Formula, Space group, System, Method, Remark, Result
IrSi, Pnma, "fluorine trapped by the silicon vacancy, F next to 4 Ir", RPBE on rescaled r2SCAN geometries, not checked against measurements, "binding energy of interstitial fluorine to the vacancy excluding ZPE (positive for attraction) 2.06 eV; F–vacancy binding energy (relative to interstitial F, positive for attraction, with r2SCAN ZPE correction) 2.09 eV"
diamond cubic Si, -, "Sn_Si-Pt_Si associate, charge -1, spin 1/2, about C1 symmetry, nucleus: Si with 4 Si at 2.31 to 2.36 Å, 3.88 Å from the atom with the most spin", r2SCAN on HSE06 geometries, sensitive to the k-mesh, net spin within the atom's Voronoi cell 0.021 electrons
4H polytype of SiC (P6₃mc) in which cadmium occupies 1.56% of the carbon sites (7.6×10²⁰ dopants per cm³), -, "periodic array of neutral dopants, site beside 4 Si (hexagonal), at the undoped r2SCAN lattice, site symmetry 3m, no spin-orbit coupling", HSE06 on r2SCAN geometries, not checked against measurements, "calculated band center of the lowest spin-minority impurity band in the band gap, measured from the valence band maximum 1.92 eV; calculated bottom of the lowest minority-spin impurity band in the gap, above the valence band edge 1.83 eV; calculated upper edge of the lowest minority-spin in-gap impurity band above the VBM 1.93 eV; electron filling of the lowest-energy minority-spin impurity band in the bandgap 100 %; Cd weight of the lowest minority-spin impurity band in the band gap 28 %; percentage of the lowest-energy minority-spin dopant-induced gap band residing on atoms next to cadmium 30 %"
V_O+SH near the interface of amorphous SiO2 on amorphous InGaZnO4, -, 1.3 Å into the amorphous InGaZnO4 from interface 1, HSE06 hybrid DFT, one site in one model; the passivant doesn't stay bonded at the defect; this method missed its lab check, "isotropic part of the 33S hyperfine tensor at the atom with the largest spin, charge state +2 23.7 MHz"
AuSn, P63/mmc, "NiAs-type structure, in shear on (0001) along [2-1-10], other stresses relaxed", r2SCAN meta-GGA, past the first instability in r2SCAN, relative volume change at 17.5% shear strain 2.1 %; relative volume change at 21% shear strain 3.0 %; relative volume change at 22.4% shear strain 3.5 %; relative volume change at 24.5% shear strain 4.1 %; relative volume change at 28% shear strain 5.5 %
monoclinic ZrO2, P21/c, "Cl on O's site next to Mg on Zr's site, charge 0, spin 1/2, on the O site with 3 Zr at a mean 2.09 Å, about C1 symmetry, nucleus: Mg with 5 O at 1.95 to 2.45 Å and 1 Cl at 2.34 Å, part of the defect, 2.33 Å from the atom with the most spin", HSE06 hybrid DFT, this charge is never the stable one, ²⁵Mg quadrupolar coupling constant CQ -7.73 MHz; quadrupole asymmetry parameter 0.49; net spin within the atom's Voronoi cell -0.001 electrons; site-projected net spin of s character (PAW sphere) -0.001 electrons
Ru(0001) covered by a quarter monolayer of hcp-hollow O in a (2×2) structure, -, "band of the symmetric Ru-O stretch of O bonded to three Ru and Ti (the higher in wavenumber of 2 such; one mode per cell) at the reacting site after the step TiCl4 → TiCl3* + Cl*, 1.0 nm² cell", r2SCAN+rVV10, such values missed their lab check in r2SCAN+rVV10; the product may have lower forms, harmonic frequency ω 377 1/cm
Ga-site vacancy close to the Al2SiO5/GaN(0001) interface, -, "3.5 Å into the GaN from interface 1, the Ga face, (0001), of GaN against Al2SiO5, at a site bonded to 4 N", HISS, one site in one model; a metastable level in HSE06; includes a wider rearrangement of the stack; the same calculation in HSE06 missed its lab check, "ε(+1/0) − E_VBM, GaN 2.52 eV"
LaAlO3 glass, -, "reaction Al-O + NH3 → Al-NH2 + H-O of one molecule with one Al-O bond, at one 1.76 Å bond picked as typical, with the attacked Al bonded to 4 O, and the leaving O to 2 Al and 1 La at angles of 120° and 134° to the bond", PBE0-D3(BJ) on r2SCAN+rVV10 geometries, a learned potential made the glass, calculated band gap at Γ of the host cell before the molecule is added 5.87 eV; calculated Eg(Γ) of the cell in the reactant complex 5.80 eV
[Rh(C2H3O2)(H2O)5]²⁺(aq), -, "octahedral, singlet, ligand bound by 1 carboxyl O; ligand, in any protonation state: acetate", ωB97M-V/SMD//B3LYP-D4 with no outer waters, -, E(HOMO) -10.773 eV; ε_LUMO (orbital may be diffuse) -0.424 eV; continuum-model energy of solvation -942.9 kJ mol⁻¹; μ about the COM 10.72 D
α-cristobalite SiO2(101) slab with 4.9 single Si–OH groups per square nanometer of surface, -, "reaction O-SiH(NMe2)(OH)* + H2O → O-SiH(OH)2* + HNMe2 (co-reactant's ligand exchange; following O-H* + SiH(NMe2)3 → O-SiH(NMe2)2* + HNMe2 and then O-SiH(NMe2)2* + H2O → O-SiH(NMe2)(OH)* + HNMe2; the grafted Si is bonded to one O of the surface), 1.63 nm² cell", transition-state theory on rev-vdW-DF2//r2SCAN+rVV10, r2SCAN+rVV10 missed its lab check on barriers; a higher saddle may lie on the way; the products lie above the transition state, base-10 logarithm of the forward reaction rate (s⁻¹ per vacant site) for the gaseous reactant at 1 Torr and 100 °C 1.0; base-10 logarithm of the forward reaction rate (s⁻¹ per vacant site) for the gaseous reactant at 1 Torr and 200 °C 1.1; base-10 logarithm of the forward reaction rate (s⁻¹ per vacant site) for the gaseous reactant at 1 Torr and 300 °C 1.2; base-10 logarithm of the forward reaction rate (s⁻¹ per vacant site) for the gaseous reactant at 1 Torr and 400 °C 1.2; common logarithm of the rate coefficient in s⁻¹ for reaction from the adsorbed state at T = 100 °C 1.5; common logarithm of the rate coefficient in s⁻¹ for reaction from the adsorbed state at T = 200 °C 3.8
"In-Ga-Zn oxide (amorphous, 1:4:1 metal atomic ratio)", -, "Zn atom (bonded to 4 O at 1.90 to 2.06 Å), defect-free, quenched sample 4", r2SCAN with semicore states, such values missed their lab check; a learned potential made the glass, zinc-67 quadrupolar coupling C_Q 22.6 MHz
C-type Y2O3, -, "N_O-Hf_Y associate, in its lowest form at each charge", r2SCAN meta-GGA, the supercell may bias an open shell's anisotropy; not checked against measurements, "lowest principal value of the force dipole tensor at defect charge q = +1, Fermi level at the top of the valence band (positive when it dilates the crystal) -7.4 eV; second-largest principal value of the elastic dipole tensor Pij at q = +1 with the Fermi level at the valence band edge (positive sign for expansion) -4.2 eV; largest principal value of the elastic dipole tensor in charge state +1 with the Fermi level at the VBM (positive for lattice expansion) -3.2 eV"
gas-phase protolytic ligand exchange between YCl3 and (CH3)3CNH2 forming Y((CH3)3CNH)Cl2 and HCl, -, -, PW6B95-D3(BJ)//ωB97X-D3(BJ), the same calculation in ωB97M-V missed its lab check on transition metals' reaction enthalpies, molar reaction enthalpy ΔrH at T = 298 K 109.9 kJ mol⁻¹
Mo(110) slab with a p(2×1) array of O adatoms in threefold-coordinated hollows (½ monolayer), -, "C atom (in C4H10N; bonded to 3 H and C; C-C 1.52 Å) of reacted Hf(NEt2)4 (split into C12H30HfN3 (on O) and C4H10N (on Mo)), coverage 0.55 per nm²", PBEsol ΔSCF on r2SCAN+rVV10 geometries, not checked against measurements; other products may be lower, "core-level C 1s binding-energy shift (relative to C bonded to 3 H and C in gaseous Hf(NEt2)4, after adding the adsorbate-free surface's work function) -0.24 eV"
wurtzite AlN, P63mc, "Y on Al's site next to Zr on Al's site, charge 0, spin 1/2, about Cs symmetry, nucleus: N with 3 Al at 1.88 to 1.90 Å, 1 Zr at 2.15 Å and 1 Y at 2.93 Å, 2.15 Å from the atom with the most spin", PBEsol on HSE06 geometries, -, ¹⁴N isotropic hyperfine coupling constant -1.44 MHz; axial part b of the ¹⁴N hyperfine interaction (A∥ = a_iso + 2b) 2.00 MHz; CQ(¹⁴N) -0.79 MHz; net spin within the atom's Voronoi cell 0.063 electrons
a shorted capacitor of polar (Pca21) Hf0.5Zr0.5O2 (001) between W(110) electrodes, -, "8 cation planes thick, ordered alloy, bcc W strained to fit the film, abrupt single-domain model, polarization counted from cubic fluorite, polarized from bottom to top, with one added H atom between cation planes 1 and 2 from the bottom, one per 79 Å², neutral cell, planes counted from the interface that the polarization points away from", r2SCAN+rVV10, not checked against measurements, ΔE_band relative to EF at cation plane no. 7 (defective − defect-free) -0.05 eV; ΔE_band relative to EF at cation plane no. 8 (defective − defect-free) 0.00 eV
a bilayer of GaSe-type Ga2SSe (Se-Ga-Ga-S from the bottom) on GaSe in AbbA BccB stacking, -, "sites lettered from the bottom, anions in capitals, strained to a common lattice", HSE06 on r2SCAN+rVV10 geometries, not checked against measurements, calculated band-gap energy 2.57 eV
hexagonal La2O3, P-3m1, "Hf on La's site next to a vacancy of O, charge 0, spin 1/2, on the O site with 4 La at a mean 2.39 Å, about Cs symmetry, nucleus: O with 1 Hf at 2.04 Å and 3 La at 2.38 to 2.47 Å, 2.45 Å from the atom with the most spin, mean of 2 alike", r2SCAN on HSE06 geometries, this charge is never the stable one, net spin within the atom's Voronoi cell 0.044 electrons
4H-SiC(000-1):H (one H per top C atom) following adsorption of 3.1 HF per square nanometre, -, 0.98 nm² cell, RPBE//r2SCAN+rVV10, "a rebuilt layer, which a real surface needn't reach; on the hexagonally stacked one of this polytype's two terraces; r2SCAN+rVV10 missed its lab check on level shifts", "vacuum-level shift ΔE_vac from the unmodified surface, with the slab-interior potential as reference 0.83 eV"
low-density amorphous InGaZnO4 (5.24 g/cm³), -, "In atom (neighbours O at 2.03, 2.06, 2.07 and 2.08 Å; nearest metal In at 3.36 Å; 5.95 Å from the defect) at an O vacancy holding one H (charge 0; as H on metal; the missing O was bonded to 2 Ga and 1 Zn; nearest metals Ga at 1.8 Å, Ga at 1.8 Å, In at 3.0 Å, Zn at 3.1 Å and Zn at 4.0 Å)", r2SCAN meta-GGA, not checked against measurements; a learned potential made the glass; this method's Ga and In couplings were 30 to 70% too small in two measured radicals; the isotropic part lacks core polarization; this form is never the stable one in HSE06, A_iso(¹¹⁵In) 52.7 MHz; principal value of A(¹¹⁵In) with the smallest magnitude 51.9 MHz; ¹¹⁵In hyperfine coupling tensor principal component (intermediate in magnitude) 52.0 MHz; largest-magnitude principal value of the ¹¹⁵In hyperfine tensor 54.3 MHz
the gas-phase reaction Cr(CO)5(NMe3) → Cr(CO)4(NMe3) + CO, -, -, PBE0-D3(BJ), this method missed its lab check, "reaction entropy change at 298 K, 1 bar 156 J/(mol K)"
Ta4N3, I4/mmm, "C trapped at a vacancy of N, the lowest of the inequivalent N sites, C next to 6 Ta, including the vacancy's formation, C taken from diamond, removed N referred to the pure element", r2SCAN+rVV10 on rescaled r2SCAN geometries, not checked against measurements, energy of solution ΔE_sol (ZPE not included) 1.01 eV
β-Si3N4(0001) with 6.0 NH2 and 6.0 NH per nm², -, "band of the C-C stretch of CH bonded to two C (mixed with the bend of CH bonded to two C; the highest in wavenumber of 3 such; 2 modes per cell) at the reacting site after the step N-H* + SiPh(OMe)3 → N-SiPh(OMe)2* + MeOH, 1.5 nm² cell", GGA-PBEsol, not checked against measurements; the product may have lower forms, IR intensity per cell with the field normal to the surface 0.3 km/mol